formula, symmetry, functional, net magnetisation (Pm-4f moments not included) [μB per formula unit]
PmGdO2I2, P4mm, r2SCAN+rVV10, 0.00
Cs2CePmSe4, P2/m, r2SCAN+rVV10, 0.00